compound; space group; case; method; average DOS within approximately ±0.2 eV of the Fermi level [states/eV per atom]
Ag7Cu; Fm-3m; on the lattice of Pt7Cu; r2SCAN; 0.259
Ga3MgRu4; #166; -; r2SCAN; 0.981
AlCuNiSc; #164; -; r2SCAN+rVV10; 0.566
PbPd7; #225; pressurized to 8 GPa; r2SCAN; 1.113